{"formula": "pre-perovskite PTO", "case": "Ti antisite on the Pb site", "xc": "hybrid DFT (HSE06)", "remark": "further charges may be stable", "charge-state transition level (2+/+) referenced to the VBM [eV]": 2.75, "charge-state transition level (2+/+) under the CBM [eV]": 0.77}
{"formula": "CaMnCl₆", "sg": "C2, No. 5", "xc": "r2SCAN+U+rVV10", "μ_0M_s [T]": 0.17}
{"formula": "Bi₀.₆₂₅Lu₀.₃₇₅VO₄", "sg": "I4₁/amd, No. 141", "case": "random alloy", "xc": "hybrid DFT (HSE06)", "Eg to the CB edge at Γ [eV]": 4.18}
{"formula": "Al2O3", "case": "Sn migration by the interstitial mechanism, corundum, charge +4", "xc": "hybrid DFT (HSE06)", "remark": "1 of the search's elastic bands or relaxations gave no result, which could hide a lower path; In r2SCAN a form with the displaced host atom further from the guest, or the host further rearranged, lies up to 0.4 eV below the lowest compact form; r2SCAN's value in the smaller cell, where this and the later corrections are taken, differs from the larger cell's by 0.21 eV; this method missed its lab check", "migration energy barrier for 3D percolation [eV]": 3.81}
{"formula": "Ge2SiO6", "sg": "C2/c", "case": "F on O's site, site 8f at 0.1 0.17 0.16", "xc": "r2SCAN with HSE06 band edges", "charge-state transition level (+/0) referenced to the VBM [eV]": 3.60, "charge-state transition level (+/0) under the CBM [eV]": 2.30, "charge-state transition level (0/−) referenced to the VBM [eV]": 4.12, "charge-state transition level (0/−) under the CBM [eV]": 1.78}
{"formula": "MgCdTe₂", "sg": "Pmn2₁, No. 31", "case": "(110) face, outermost layer MgCdTe₂, subsurface MgCdTe₂", "xc": "r2SCAN+rVV10", "surface energy σ [J m⁻²]": 0.38}
{"formula": "β-Ba₃Y(BO₃)₃", "case": "(112̄0) face, outermost layer BaO, subsurface Ba, from the bulk band edges", "xc": "DFT (r2SCAN)", "ionization energy [eV]": 4.28}
{"formula": "mercury(II) oxide", "sg": "P3₂21, No. 154", "xc": "r2SCAN+rVV10", "enthalpy of formation [eV per atom]": -0.45, "experiment": "formation enthalpy -90.5 kJ/mol (yellow, hexagonal)"}
{"formula": "sarcopside-type Ni3(PO4)2", "sg": "P21/c", "case": "Ni migration by the vacancy mechanism, charge: 2, path: the easiest", "xc": "r2SCAN+U on a learned potential's paths", "migration barrier Em [eV]": 1.50}
{"formula": "LiAsSe2", "sg": "Cc", "case": "As vacancy", "xc": "r2SCAN with HSE06 band edges", "free-to-bound emission linewidth at room temperature (hole capture in charge state 0) [eV]": 0.32}
{"formula": "orthorhombic SiS2", "sg": "Ibam", "case": "Cl on S's site", "xc": "hybrid DFT (HSE06)", "charge-state transition level (+/0) referenced to the VBM [eV]": 2.08, "charge-state transition level (+/0) under the CBM [eV]": 1.76, "charge-state transition level (0/−) referenced to the VBM [eV]": 2.85, "charge-state transition level (0/−) under the CBM [eV]": 0.99}
{"formula": "MgZnO₂", "sg": "Pmc2₁, No. 26", "case": "O-site vacancy, site 2a at 0 0.16 0.62, in the growth that favours it most", "xc": "r2SCAN with HSE06 band edges", "remark": "further charges may be stable", "defect formation energy ΔHD,q (q = +2, EF = EV) [eV]": -2.69, "defect formation energy ΔHD,q (q = +1, EF = EV) [eV]": -0.35, "defect formation energy ΔHD,q (q = 0, EF = EV) [eV]": 1.87}
{"formula": "boron nitride", "sg": "F4̄3m, No. 216", "case": "pair made of C incorporated on the N sublattice and S incorporated on the N sublattice", "xc": "hybrid DFT (HSE06)", "E_bind (C_N× + S_N• → (C_N–S_N)•, isolated defects minus complex) [eV]": 0.49, "E_bind (C_N′ + S_N• → (C_N–S_N)×, isolated defects minus complex) [eV]": 0.92}
{"formula": "zinc-blende CdTe", "sg": "F-43m", "case": "Li on Cd's site", "xc": "DD-RSH-CAM", "remark": "further charges may be stable", "charge-state transition level (+/−) referenced to the VBM [eV]": 0.13, "charge-state transition level (+/−) under the CBM [eV]": 1.84}
{"formula": "Rb2TiBr6", "sg": "Fm-3m", "case": "(110) surface, ending in 2 Br over Rb2TiBr2, from the bulk band edges", "xc": "r2SCAN+rVV10", "ionization energy [eV]": 6.70}
{"formula": "Cd2SnSiAs4", "sg": "I-4", "case": "O on As's site, in the growth that favours it most", "xc": "r2SCAN+rVV10 with HSE06 band edges", "remark": "further charges may be stable", "formation energy ΔEf with the Fermi level at the center of the bandgap [eV]": 2.45}
{"formula": "low quartz (silicon dioxide)", "case": "pair made of C incorporated on the O sublattice and N incorporated on the O sublattice", "xc": "PBE0", "E_bind (C_O• + N_O× → (C_O–N_O)•, isolated defects minus complex) [eV]": 4.43, "E_bind (C_O× + N_O× → (C_O–N_O)×, isolated defects minus complex) [eV]": 2.64}
{"formula": "CaMg3SiN4", "sg": "I41/a", "case": "Al on Mg's site, site 16f at 0.03 0.09 0.56", "xc": "r2SCAN with HSE06 band edges", "free-to-bound emission linewidth at room temperature (hole capture in charge state 0) [eV]": 0.63}
{"formula": "2H-copper scandium oxide", "sg": "P6₃/mmc, No. 194", "case": "Sc antisite on the Cu site, in the growth that favours it most", "xc": "r2SCAN with HSE06 band edges", "remark": "further charges may be stable", "formation energy ΔEf with the Fermi level at the center of the bandgap [eV]": 5.23}
{"formula": "wolframite-type scandium tantalate", "sg": "P2/c, No. 13", "case": "Mg incorporated on the Sc sublattice", "xc": "r2SCAN with HSE06 band edges", "remark": "further charges may be stable", "charge-state transition level (3+/0) referenced to the VBM [eV]": 0.56, "charge-state transition level (3+/0) under the CBM [eV]": 5.24, "charge-state transition level (0/−) referenced to the VBM [eV]": 1.03, "charge-state transition level (0/−) under the CBM [eV]": 4.77}
{"formula": "potassium tetrahydroborate", "sg": "P4₂/nmc, No. 137", "case": "(110) face, outermost layer 2 H, subsurface KB", "xc": "DFT (r2SCAN)", "surface energy σ [J m⁻²]": 0.13}
{"formula": "4H-silicon carbide", "sg": "P6₃mc, No. 186", "case": "pair made of a C antisite on the Si site and Ga incorporated on the Si sublattice", "xc": "hybrid DFT (HSE06)", "remark": "shallow levels aren't counted", "highest thermodynamically stable charge state [e]": 0, "lowest stable charge state q_min [e]": -1}
{"formula": "Sc₀.₅In₁.₅O₃", "sg": "Ia3̄, No. 206", "case": "random alloy", "xc": "DFT (r2SCAN)", "mean first-shell distance R for In–O pairs [Å]": 2.19, "mean first-shell distance R for Sc–O pairs [Å]": 2.14}
{"formula": "zinc-blende SiGe", "case": "pair made of P incorporated on the Ge sublattice and P incorporated on the Si sublattice, an ordered alloy", "xc": "DFT (r2SCAN)", "remark": "P_Ge–P_Si can rearrange into a lower defect", "charge-state transition level (+/0) referenced to the VBM [eV]": 0.35}